DFT results

[HSE06 with spin-orbit coupling where it matters, at 300 K] magnesium oxide (Pm-3m): density of states effective mass for electrons mde with the HSE06 hybrid functional = 0.30 m0
[r2SCAN+rVV10] Sr2Mg2P3 (C2/m): crystal elongation from the Wulff construction = 1.01, equilibrium crystal shape (ECS) flatness = 1.107, percentage area of the main crystallographic form in the equilibrium habit = 30 %, average surface energy γ_avg of the Wulff particle = 0.85 J m-2, E_form (5 nm NP) = -0.990 eV per atom, sphericity of the equilibrium crystal shape = 0.90
[an optimally tuned hybrid (PBE-based, with a spin-orbit correction)] Na3W2N5 (I41): excess of the minimum direct energy gap over Eg as predicted by the optimally tuned hybrid = 0.06 eV
[r²SCAN] BaZn2P2 (I4/mmm): bulk elastic modulus = 61 GPa
[r²SCAN] BaAu2O4 (I41/a): ε_inf = 5.84, frequency of the softest optical mode at the Brillouin-zone center = 88 cm^-1, highest phonon frequency at Γ with the non-analytical term correction = 669 cm^-1
[RPBE] Mn5Co6Al (Cmmm), (010) surface plane: DFT-RPBE adsorption energy E_ads of O = -0.91 eV, DFT-RPBE adsorption energy E_ads of N = -1.10 eV, DFT-RPBE ΔΔE_ads(N − O) = -0.19 eV
[r2SCAN+U] MgV3O9 (C2/c): modulus of elasticity in shear = 18 GPa, Young's modulus (Y) = 44 GPa
[r2SCAN+rVV10] AgHg2AlS4 (I-42m): magnetic moment per atom = 0.0 μB per atom
[r²SCAN] Pd7Au5 (C2/m), (001) surface plane: surface formation energy = 1.6 J m-2
[r²SCAN] W15Mo16Cr (F-43m): mass density = 14.42 g/cm^3, energy relative to competing phases = 24 meV per atom, cohesion energy = 6.64 eV per atom, Fermi-level density of states = 0.40 per eV per atom
[r2SCAN+rVV10] Y5InTe4 (Immm): bulk elastic modulus = 63 GPa
[r2SCAN+rVV10] Ga3BN4 (Cm), (010) surface plane: VBM depth below vacuum = 5.7 eV
[r2SCAN+rVV10] Ni2Te4Br (Cmcm), (010) surface plane: surface formation energy = 0.2 J m-2
[r²SCAN] W11Mo5 (Pm), interstitial Li: Eb of one added Li atom = -6.05 eV, insertion voltage for a single Li atom = -6.05 V, partial atomic volume of a single added Li atom = 10.3 Å^3, M_tot(host cell + one Li atom) − M_tot(host cell) = 0.00 Bohr magnetons
[r²SCAN] Sr6NbO8 (Fm-3m), (100) surface (remark: may be polar): surface formation energy = 0.5 J m-2
[r2SCAN+U+rVV10] VTcOF5·4H2O (P21): calculated minimum direct band gap = 0.97 eV, calculated energy gap including spin-orbit interaction = 0.95 eV
[r²SCAN] BaHg (Pm-3m): modulus of elasticity in shear = 15 GPa, Young's modulus (Y) = 38 GPa
[BEEF-vdW, on RPBE's structures] MAX-phase Ta2GaC, (0001) surface plane: ΔE_ads of H* (DFT, BEEF-vdW) = -0.99 eV
[r²SCAN] V6Ni16Si7 (Fm-3m): maximum on-site magnetic moment = 1.79 Bohr magnetons, magnetic polarization J = 0.12 T, unsigned degree of spin polarisation at EF = 4 %, energy of the lowest non-ferromagnetic order relative to the ferromagnetic state = -30 meV per magnetic atom
[r²SCAN] NdPd2Ge (Pnma), (201) surface (remark: on (201), S next to Nd and Pd, H to Pd, at a higher saddle than the lowest, with the bond at 1.62 Å): r2SCAN TS energy for H2S dissociation relative to the gas-phase molecule and clean surface = -0.7 eV
[derived from HSE06, and from the study of a defect (r2SCAN, against HSE06's band edges)] dibarium trisilicate (P21), interstitial hydrogen (H_i): formation energy of H⁺ with the Fermi level at the H donor level = 1.99 eV
[r2SCAN+rVV10] HgCdSe2 (P-421m): crystal elongation from the Wulff construction = 1, equilibrium crystal shape (ECS) flatness = 1.547, percentage area of the main crystallographic form in the equilibrium habit = 41 %, average surface energy γ_avg of the Wulff particle = 0.36 J m-2, E_form (5 nm NP) = -0.391 eV per atom, sphericity of the equilibrium crystal shape = 0.89
[r²SCAN] Y2B3C2 (Cmmm): modulus of elasticity in shear = 63 GPa, Young's modulus (Y) = 166 GPa
[r2SCAN with the RPA's correction] TiV3N4 (Pm-3m), neutral nitrogen vacancy (Vac_N): RPA-corrected nitrogen vacancy formation energy = 1.79 eV
[r²SCAN] Gd2Ni7 (R-3m), (10-14) surface plane: surface formation energy = 1.9 J m-2
[r2SCAN+rVV10] Hg8Cd15PtSe16S8 (P1): formation enthalpy = -0.5 eV per atom
[r²SCAN] U2Ni2Sn (P4/mbm): formation enthalpy = -0.3 eV per atom
[r2SCAN, against HSE06's band edges] LaYO2(O2) (Cm), Na on Y's site: energy separation between the deepest defect level and the nearest band edge = 1.71 eV
[r2SCAN+rVV10] KAgPS3 (C2/m): bulk elastic modulus = 27 GPa
[r2SCAN+rVV10] Gd2Ni2Al (Immm): bulk elastic modulus = 94 GPa
[r²SCAN] A15 niobium, (221) surface plane: workfunction = 3.7 eV [measured: Nb (bcc, Im-3m): work function 4.3 eV (polycrystal, mean of published values)]
[r2SCAN+rVV10] Sn3S (Pmm2): cell volume per atom = 27 Å³/atom